{"compound": "GeTe", "system": "film with its surfaces parallel to the (11-20) planes, ≈13-Å-thick layer", "method": "PBE", "electron affinity [eV]": 4.10}